{"compound": "reaction Ir(MeCp)(chd)* → Ir(cyclo[C(CH2)CHCHCHCH])(chd)* + H* on Ir(111) precovered with 5.6 CO per nm²", "system": "1.61 nm² cell, chd: 1,3-cyclohexadiene", "method": "harmonic transition-state theory on rev-vdW-DF2", "remark": "this method missed its lab check on clean surfaces' barriers; any barrier to entering the layer is left out; may be too fast, as any rise to the separated fragments isn't counted", "log10 of the reaction probability per collision from the gas (300 °C, if the layer doesn't block it)": -1.8}
{"compound": "ordered Hf0.5Zr0.5O2", "space_group": "Pc, monoclinic", "system": "lanthanum–tantalum complex (La(Zr)–Ta(Hf)), polar orthorhombic phase, Hf and Zr in alternate (001) planes, charge 0, atom: O with 1 Ta at 1.93 Å, 1 Hf at 2.24 Å and 1 Zr at 2.28 Å, 1.9 Å from the defect", "method": "PBEsol ΔSCF on r2SCAN geometries", "remark": "such values missed their lab check", "core-level O 1s binding-energy shift (relative to the same site in the perfect crystal) [eV]": 0.39, "core-level O 1s binding-energy shift (relative to the mean over O's sites in the perfect crystal) [eV]": 0.16}
{"compound": "pyridine adsorbed on amorphous Si3N4 with 4.3 F and 4.3 NH per nm²", "system": "coverage 0.86 per nm², intact", "method": "ωB97M-V//r2SCAN+rVV10", "remark": "not checked against measurements; one small patch, and a learned potential made the glass; the surface is metastable, as it has a lower form", "adsorption energy (negative if bound) [eV]": -1.00}
{"compound": "amorphous In-Zn-O with In:Zn = 2:1", "system": "12 O atoms (those within 4 Å of the defect) at an O vacancy holding one H (charge +1; as H on metal; the missing O was bonded to 3 In; nearest metals In at 2.0 Å, In at 2.3 Å, In at 2.4 Å, In at 3.1 Å and In at 3.2 Å)", "method": "r2SCAN", "remark": "not checked against measurements; a learned potential made the glass; the structure isn't a minimum in HSE06; without the cell's charged background, about 0.2 eV higher per unit of positive charge", "mean initial-state O 1s binding-energy shift (relative to the same atoms without the defect) [eV]": 0.13}
{"compound": "BPSG with an atomic ratio B:P:Si = 3:2:14 (modeled as Si28B6P4O75)", "system": "reaction Si-O + HCl → Si-Cl + H-O of one molecule with one Si-O bond, at one 1.62 Å bond picked for a low transition state, with the attacked Si bonded to 4 O, and the leaving O to 2 Si at an angle of 137° to the bond, at the transition state", "method": "r2SCAN+rVV10", "remark": "the glass is a bond-switching model; a higher saddle may lie on the way", "distance from the attacked Si to the leaving O [Å]": 1.81, "distance from the attacked Si to the molecule's Cl [Å]": 2.44, "distance from the molecule's Cl to the transferred H [Å]": 1.89, "distance from the leaving O to the transferred H [Å]": 1.01}
{"compound": "α-cristobalite SiO2(101) with 4.9 single silanols per nm²", "system": "gain peak (mostly the rock of CH3 bonded to C) in the infrared difference spectrum (after less before, reacting groups only, field normal to the surface, 20 cm-1 line width) of the step O-H* + Hf(NEt2)4 → O-Hf(NEt2)3* + HNEt2, 1.6 nm² cell", "method": "r2SCAN+rVV10", "remark": "not checked against measurements; the product may have lower forms", "infrared intensity gained (per cell, as that of one line of the same height) [km/mol]": 27}
{"compound": "Si", "system": "substitutional sulfur impurity, neutral, 1e20 defects/cm³", "method": "HSE06 (partly with r2SCAN force constants) + T-matrix and Boltzmann transport", "remark": "the same calculation in r2SCAN missed its lab check; rough, as its electronic state depends on the k-points; the force constants are rough", "mean phonon-defect scattering rate from the mass change alone (1 THz) [ns⁻¹]": 0.00052, "mean phonon-defect scattering rate from the mass change alone (1.5 THz) [ns⁻¹]": 0.0029, "mean phonon-defect scattering rate from the mass change alone (2 THz) [ns⁻¹]": 0.010, "mean phonon-defect scattering rate from the mass change alone (3 THz) [ns⁻¹]": 0.087, "mean phonon-defect scattering rate from the mass change alone (4 THz) [ns⁻¹]": 0.63, "mean phonon-defect scattering rate from the mass change alone (6 THz) [ns⁻¹]": 0.98}
{"compound": "amorphous form of Ga2O3", "system": "O atom (neighbours Ga at 1.82 Å (which has 4 O), Ga at 1.86 Å (4 O), Ga at 2.13 Å (5 O); 3.87 Å from the defect) at an O vacancy holding one H (charge -1; as H on metal; the missing O was bonded to 3 Ga; nearest metals Ga at 1.7 Å, Ga at 1.9 Å, Ga at 2.1 Å, Ga at 3.1 Å and Ga at 3.3 Å)", "method": "LAK ΔSCF on r2SCAN geometries", "remark": "not checked against measurements; a learned potential made the glass; metals trap two of the electrons; includes a lasting rearrangement of the glass; without the cell's charged background, about 0.2 eV higher per unit of positive charge", "core-level O 1s binding-energy shift (relative to its element's mean in the defect-free film) [eV]": -0.05}
{"compound": "monoclinic HfO2", "system": "fluorine–titanium complex (F(O)–Ti(Hf)), on the O site with 3 Hf neighbours at a mean 2.08 Å, net spin 0 μB at charge +1 and 1 μB at charge 0, in a metastable form at charge 0", "method": "HSE06", "mass-weighted displacement ΔQ between the charge states (+1/0) [amu^½ Å]": 1.79, "largest displacement of an atom between the charge states (+1/0) [Å]": 0.13}
{"compound": "CaNiIn4", "space_group": "Cmcm", "method": "r2SCAN with spin–orbit coupling + Boltzmann transport", "remark": "the same calculation in r2SCAN missed its lab check", "phonon-limited resistivity at 373 K (along a) [μΩ cm]": 12.6, "phonon-limited resistivity at 373 K (along b) [μΩ cm]": 27.9, "phonon-limited resistivity at 373 K (along c) [μΩ cm]": 20.5, "phonon-limited resistivity at 373 K (averaged over directions) [μΩ cm]": 18.3}
{"compound": "ordered Ga0.5Al0.5Sb", "space_group": "P-4m2, tetragonal", "system": "gallium-site rhodium, an ordered alloy", "method": "r2SCAN+rVV10 with HSE06 band edges", "remark": "a lower state may be missing; such peaks were too low in GaN", "emission peak if radiative (hole capture at charge -1) [eV]": 0.60}
{"compound": "monoclinic ZrO2", "space_group": "P21/c", "system": "Mn on Zr's site, charge +2, spin 1/2, about C1 symmetry, nucleus: O with 1 Mn at 2.00 Å and 2 Zr at 2.33 to 2.50 Å, 2.0 Å from the atom with the most spin", "method": "DD-PBE0 on HSE06 geometries", "remark": "the ground state is unsure; may be spin-contaminated", "isotropic ¹⁷O hyperfine coupling a [MHz]": 54.4, "axial ¹⁷O hyperfine coupling b (A∥ = a + 2b) [MHz]": 124, "quadrupole coupling eQVzz/h of ¹⁷O [MHz]": -13.3, "net spin on the atom (in its Voronoi cell) [electrons]": -0.921}
{"compound": "corundum (Al2O3)", "system": "carbon–zirconium complex (C(O)–Zr(Al)), in its lowest form at each charge", "method": "DD-r2SCAN", "remark": "not checked against measurements", "transition level above valence band (+1/0) [eV]": 3.80, "pressure coefficient of the transition level's height above the valence band (+1/0) [meV/GPa]": 3, "pressure coefficient of the transition level's depth below the conduction band (+1/0) [meV/GPa]": 47}
{"compound": "tetragonal (P42/nmc) Hf0.5Zr0.5O2 with La on 6.25% of the cation sites and Cl on 3.12% of the anion sites", "system": "stress-free, one quasi-random Hf15Zr15La2O62Cl2 cell", "method": "r2SCAN", "remark": "not checked against measurements; the tetragonal cell is distorted, and is tetragonal only on average", "shortest edge of the pseudocubic cell [Å]": 5.160, "middle edge of the pseudocubic cell [Å]": 5.204, "longest edge of the pseudocubic cell [Å]": 5.260}
{"compound": "amorphous In-Zn-O with In:Zn = 1:5", "system": "In atom (bonded to 4 O; to 5 O without the defect; 2.63 Å from the defect) at interstitial H (charge -1; as H on metal; nearest metals Zn at 1.7 Å, Zn at 1.7 Å, Zn at 2.6 Å, In at 2.6 Å and In at 3.3 Å)", "method": "r2SCAN", "remark": "such values missed their lab check, which had only other elements; a learned potential made the glass; usually not the lowest form at this charge; the sign means little, as η is near 1", "quadrupole coupling C_Q of ¹¹⁵In [MHz]": 147, "field-gradient asymmetry η": 0.96}
{"compound": "tantalum replacing one titanium atom 1.0 Å below the silicon-terminated (021) face of C49-TiSi2", "system": "axes a < c < b", "method": "rev-vdW-DF2", "remark": "the real surface would probably be partly covered by its own adatoms", "height of Ta above the clean surface's top atoms [Å]": -1.11, "displacement of Ta from the lattice site [Å]": 0.06, "distance from Ta to the nearest Si [Å]": 2.59, "distance from Ta to the nearest Ti [Å]": 3.24, "Bader charge of Ta [e]": 0.88, "largest displacement of a host atom [Å]": 0.03}